{"formula": "NaPaN2", "sg": "I41/amd, #141", "case": "non-spin-polarized", "xc": "DFT-r2SCAN", "density [g/cm³]": 7.88, "cohesive energy [eV/atom]": 5.68}